transition-state theory on rev-vdW-DF2//r2SCAN+rVV10 run on bare Ru(0001), tetrakis(dimethylamido)hafnium adsorbed on a full inhibitor layer of butylphosphonic acid (bound by BuPO3H2 → PC4H10O3* + ½ H2; 5.7 per nm²), 1.57 nm² cell (remark: not checked against measurements; the reference layer relaxed to a lower form; with estimated vibrations) finished: log10 of the rate constant of molecular desorption in s⁻¹ (150 °C) = 12.5
RPBE//rev-vdW-DF2 run on CHC(ads) → CH(ads) + C(ads) on Rh(211) (remark: not checked against measurements) finished: reaction energy (each species adsorbed separately) = 0.09 eV
one-shot HSE06 on r2SCAN+rVV10 orbitals and geometries run on freestanding ZrO2 membrane with (111) faces and 5 cation layers, derived from the polar oIII polymorph (Pca2_1), polar direction c, strained +1.5% along both in-plane directions, no surface passivation (remark: not checked against measurements; includes the effect of the field from its faces' net charge) finished: excess energy per surface area (mean of both faces, relative to the equally strained crystal) = 1.280 J/m², energy relative to the bulk monoclinic (P21/c) phase without strain = 456.5 meV per cation
PBE0-D3(BJ)//ωB97X-D3(BJ) run on gaseous ZnMe(CH2tBu), name: methyl(neopentyl)zinc (remark: not checked against measurements) finished: adiabatic ionization energy = 8.10 eV
optB88-vdW//r2SCAN+rVV10 run on Cu2O(100) with 5.6 bridging OH per nm² (a model of copper's native oxide), reaction RuO4 → RuO3* + O*, 1.43 nm² cell (remark: not checked against measurements; its electronic state is in doubt) finished: reaction energy (from the separated reactants to the adsorbed products) = -0.64 eV
scalar-relativistic r2SCAN run on pair of neutral Pd and Te atoms in vacuum, most stable electronic state found, E = 0 for the dissociated atoms (remark: not checked against measurements) finished: interaction energy (0.35 Å apart) = 9005.1 eV, interaction energy (0.4 Å apart) = 6228.0 eV, interaction energy (0.45 Å apart) = 4510.0 eV, interaction energy (0.5 Å apart) = 3357.7 eV, interaction energy (0.6 Å apart) = 1910.8 eV, interaction energy (0.7 Å apart) = 1100.2 eV
r2SCAN-D4//ωB97X-D3(BJ) run on the gas-phase dissociative ionization e⁻ + Mg(vinyl)2 → Mg(vinyl)⁺ + C2H3 + 2 e⁻ (remark: not checked against measurements) finished: thermochemical threshold energy at 0 K = 9.56 eV
HISS + transition-state theory with a kT/h prefactor run on a Si dangling bond (backed by two Ge and one O) near the interface of HfO2/SiO2 on Si0.75Ge0.25(001) strained to Si, 0.4 Å into the Si0.75Ge0.25 from interface 4, the lower (001) face of Si0.75Ge0.25 against SiO2, total charge 0, reaction: Si• + HCl → Si-Cl + H (remark: one path at one site in one model; the released atom ends up bonded, not free; not checked against measurements) finished: log10 of the zero-point-corrected forward rate per second (at 125 °C) = 1.4, log10 of the zero-point-corrected forward rate per second (at 400 °C) = 6.3
DFT (r2SCAN) run on cubic Al1 Rh1 (Pm-3m), (111) cleavage, cleaved between atomic layers 0.86 Å apart, one surface Al-terminated and the other Rh-terminated finished: density of broken bonds = 78.2 per nm², longitudinal elastic stiffness along the plane's normal = 379 GPa
DFT (r2SCAN) run on LuPd2Sn (Fm-3m), r2SCAN structure finished: ballistic conductance per area (across the (001) plane) = 0.518 ×10¹⁵ S/m², ballistic conductance per area (across the (110) plane) = 0.548 ×10¹⁵ S/m², ballistic conductance per area (across the (111) plane) = 0.560 ×10¹⁵ S/m²
ωB97X-D3(BJ) run on gaseous CF3CHFCHF2, name: 1,1,1,2,3,3-hexafluoropropane finished: zero-point energy = 1.602 eV
r2SCAN ΔSCF run on In-Ga-Zn oxide (amorphous, 1:3:2 metal atomic ratio), Ga atom (neighbours O at 1.83, 1.84 and 1.84 Å; H at 1.57 Å; nearest metal Ga at 3.07 Å; 1.57 Å from the defect) at an O vacancy holding two H (charge +2; as one H on metal and a hydroxyl; the missing O was bonded to 2 Ga and 1 Zn; nearest metals Ga at 1.7 Å, Zn at 1.9 Å, Ga at 2.5 Å, Ga at 3.1 Å and In at 3.5 Å) (remark: not checked against measurements; a learned potential made the glass; without the cell's charged background, about 0.2 eV higher per unit of positive charge) finished: core-level Ga 2p binding-energy shift (relative to its element's mean in the defect-free film) = -0.19 eV
r2SCAN + Kubo-Greenwood on PBEsol geometries run on orthorhombic Si2 Ti1 (Fddd), O atoms randomly occupying interstitial sites, concentration of 11.9 per 100 host sites, no thermal vibrations, isotropic average (remark: not checked against measurements; the interstitials may not be on their most stable site; another site could change it twofold or more; not fully relaxed) finished: residual resistivity = 218 μΩ cm, residual resistivity per defect concentration = 18 μΩ cm per % of sites
rev-vdW-DF2 run on an adlayer of atomic I on Cu(111), 0.9 nm² cell finished: work function (7.8 per nm²) = 5.03 eV, mean Bader charge per adsorbate (7.8 per nm²) = -0.23 e
transition-state theory on ωB97M-V//r2SCAN+rVV10 with a CCSD(T) cluster correction run on H-passivated Si(001)-(2×1), reaction H* + H* → H2(g) (recombinative desorption; both atoms leave one Ge atom) with both atoms from the first of two neighbouring top atoms that aren't dimerised (GeH-H and GeH-H), in-plane supercell area 2.36 nm² (remark: r2SCAN+rVV10 missed its lab check on barriers) finished: log10 of the rate constant of crossing the barrier in s⁻¹ (400 °C) = 0.7, log10 of the rate constant of crossing the barrier in s⁻¹ (600 °C) = 3.7, log10 of the rate constant of crossing the barrier in s⁻¹ (800 °C) = 5.6, log10 of the rate constant of crossing the barrier in s⁻¹ (1000 °C) = 6.9
r2SCAN+rVV10 run on amorphous SiO2 with 4.1 OH per nm², etch step (*O)2SiF2 + HF(g) + H2O(g) → (*O)SiF3 + *OH + H2O(g) (HF breaking the Si-O back bond, with H2O as the proton's relay; once the site has reacted with 1 HF), at a site where one Si atom starts bonded to F at 1.57, F at 1.57, O at 1.61, O at 1.61 Å, 1.45 nm² cell (remark: this method missed its lab check on barriers; one patch of a glass that a learned potential made; one site of one small amorphous model; the surface is metastable, as it has a lower form) finished: activation barrier (from the adsorbed state) = 0.77 eV, transition-state energy (relative to the separated reactants) = -0.64 eV, reverse barrier (from the adsorbed products) = 0.78 eV
vdW-DF2 run on CF3/NiAl(110), clean surface, intact molecule, surface coverage 1.08 nm^-2 (remark: the same calculation in r2SCAN+rVV10 missed its lab check; at best metastable, as a reacted form is lower in r2SCAN+rVV10) finished: adsorption energy (negative if bound) = -1.68 eV
DFT (r2SCAN) run on a-In-Zn-O (cation ratio In:Zn = 1:3), H atom (neighbours Zn at 1.74 Å (which has 4 O), Zn at 1.76 Å (4 O); nearest O at 2.41 and 2.43 Å) with the most spin in its sphere at interstitial H (charge 0; as H on metal; nearest metals Zn at 1.7 Å, Zn at 1.8 Å, Zn at 2.5 Å, Zn at 2.8 Å and Zn at 2.8 Å) (remark: a learned potential made the glass; the structure isn't a minimum in HSE06; this form is never the stable one in HSE06) finished: isotropic ¹H hyperfine coupling = 680 MHz, principal ¹H hyperfine value (smallest in size) = 678 MHz, principal ¹H hyperfine value (middle in size) = 680 MHz, principal ¹H hyperfine value (largest in size) = 682 MHz
RPBE run on gold cluster containing 5 atoms, supported on tungsten(110), unreacted adsorbed state (remark: the same calculation in r2SCAN+rVV10 missed its lab check) finished: energy of the heaped or upright form less the flat-lying form = 0.55 eV
DFT (r2SCAN) run on amorphous In-Ga oxide (In:Ga = 3:1), O atom (bonded to 3 In; 2.88 Å from the defect) at an O vacancy (charge 0; the missing O was bonded to 3 In; nearest metals In at 1.7 Å, In at 2.0 Å, In at 2.1 Å, In at 3.7 Å and In at 3.7 Å) (remark: not checked against measurements; a learned potential made the glass; the structure isn't a minimum in HSE06; it may ionize in a larger cell; with the core hole its sign may differ) finished: initial-state O 1s binding-energy shift (relative to its element's mean in the defect-free film) = 0.00 eV, initial-state O 1s binding-energy shift (relative to the same atom without the defect) = 0.17 eV
ωB97X-D3(BJ) run on gaseous PbI2⁻, doublet, anion of: lead diiodide finished: zero-point energy = 0.020 eV
DD-PBE0 on HSE06 geometries run on wurtzite GaN (P6_3mc), pair made of B substituting for Ga and interstitial N (B_Ga–N_i), charge 0, spin 1/2, about Cs symmetry, nucleus: N with 1 N at 1.35 Å and 3 Ga at 1.94 to 2.01 Å, 1.35 Å from the atom with the most spin finished: isotropic ¹⁴N hyperfine coupling a = 5.64 MHz, axial ¹⁴N hyperfine coupling b (A∥ = a + 2b) = 12.4 MHz, quadrupole coupling eQVzz/h of ¹⁴N = -2.78 MHz, net spin on the atom (in its Voronoi cell) = 0.226 electrons
CCSD(T)//ωB97X-D3(BJ) run on gas-phase electron–IrHCl2 collision process yielding the IrCl2⁺ fragment ion, a neutral H atom and 2 free electrons (remark: not checked against measurements) finished: thermochemical threshold energy at 0 K = 12.72 eV
r2SCAN+rVV10 run on a free-standing (001) film of 6 cation layers cut from anatase (I41/amd) TiO2, at +2% biaxial strain, bare (remark: not checked against measurements) finished: spacing between cation layers 1 and 2 (counted from the surface, mean of both faces) = 2.251 Å, spacing between cation layers 2 and 3 (counted from the surface, mean of both faces) = 2.331 Å, spacing between cation layers 3 and 4 (counted from the surface, mean of both faces) = 2.319 Å
transition-state theory on r2SCAN+rVV10 run on HfF4(100) with a single HfF4 unit added, ligand transfer F* + Si(CH3)4 → CH3* + SiF(CH3)3, which hands CH3 to the added Hf atom (originally bonded to 6 F), 1.52 nm² slab cell (remark: this method missed its lab check on barriers) finished: log10 of the rate constant of crossing the barrier in s⁻¹ (from the adsorbed state, 150 °C) = -4.9, log10 of the rate constant of crossing the barrier in s⁻¹ (from the adsorbed state, 250 °C) = -1.6, log10 of the rate constant of crossing the barrier in s⁻¹ (from the adsorbed state, 350 °C) = 0.6
rev-vdW-DF2 run on Ta(HF)NF2 adsorbed on N-terminated ε-TaN(10-11) (remark: this method missed its lab check; some starts fell apart, so it may be short-lived) finished: formation energy (against Ta(s), HF(g), NH3(g) and H2(g)) = -5.74 eV
r2SCAN+rVV10 run on HNMe2 adsorbed on amorphous HfO2 with 6.7 F per nm², coverage 0.84 per nm², intact (remark: one small patch, and a learned potential made the glass; the surface is metastable, as it has a lower form; a bond of the surface opens) finished: net Bader charge on the adsorbate = 0.13 e, vacuum level shift on adsorption = -0.71 eV
harmonic transition-state theory on RPBE//rev-vdW-DF2 run on breakdown of SiH2(CH3)2 already adsorbed on cobalt (0001) into SiH2CH3* and CH3* (remark: the path may rise further; it probably has a faster way to split; only an estimate, as no saddle converged; further bonds break past the saddle) finished: log10 of the backward rate constant in s⁻¹ (300 °C, per site at unit coverages) = 4.6, log10 of the reaction probability per collision from the gas (300 °C) = -7.1
harmonic transition-state theory on rev-vdW-DF2 run on breakdown of Ir(CH2CCH2)(CO)3 already adsorbed on iridium (211) into Ir(CO)3* and CH2CCH2* (remark: this method missed its lab check on barriers) finished: log10 of the forward rate constant in s⁻¹ (200 °C) = 9.0, log10 of the forward rate constant in s⁻¹ (300 °C) = 9.7, log10 of the forward rate constant in s⁻¹ (400 °C) = 10.2, log10 of the backward rate constant in s⁻¹ (300 °C, per site at unit coverages) = -1.6
transition-state theory on r2SCAN+rVV10 (no better than guessing on published processes) run on Si0.5Ge0.5(100)-(2×1), with one H on each dimer atom versus amorphous SiO2 with 4.1 OH per nm², initial uptake of AsH3 with no inhibitor, under 10 Pa of precursor (remark: this method missed its lab check on sticking probabilities; first steps on ideal surfaces, not a film's selectivity; one patch of a glass that a learned potential made; the limits are for a further step that takes 1 s or no time; the slab has a lower form; this approach missed its lab check on selectivity) finished: lower limit of log10 of the uptake rate on H-terminated SiGe over that on SiO2 (400 °C) = 1.6, lower limit of log10 of the uptake rate on H-terminated SiGe over that on SiO2 (500 °C) = 1.4, lower limit of log10 of the uptake rate on H-terminated SiGe over that on SiO2 (600 °C) = 1.3, upper limit of log10 of the uptake rate on H-terminated SiGe over that on SiO2 (400 °C) = 5.5, upper limit of log10 of the uptake rate on H-terminated SiGe over that on SiO2 (500 °C) = 4.9, upper limit of log10 of the uptake rate on H-terminated SiGe over that on SiO2 (600 °C) = 4.3
r2SCAN+rVV10 run on amorphous Al2O3 with 7.2 F per nm², reaction Al* + 3 F* + 3 SiCl4(g) → Al vacancy + AlCl3(g) + 3 SiFCl3(g) at a top Al atom (originally bonded to 2 O and 2 F), 1.11 nm² cell (remark: this method missed its lab check on which materials etch; one patch of a glass that a learned potential made; the surface is metastable, as it has a lower form) finished: overall reaction energy per atom removed = 2.36 eV
DFT-LDA run on Sr-substituted m-phase ZrO2 (P21/c) with a Sr cation fraction of 3.12% and a compensating O-vacancy fraction of 1.56%, on a (001) polar-phase template at -3% epitaxial strain, in its own energetically favored orientation, one Zr31SrO63 quasirandom configuration (remark: not checked against measurements) finished: energy relative to the polar Pca21 film = -12.7 meV per formula unit